Computed values

## As2Ba2MnO2Zn2 (I4/mmm, #139), biaxially strained by +1% in the (001) plane
HSE06 hybrid DFT results
theoretical energy gap: 0.00 eV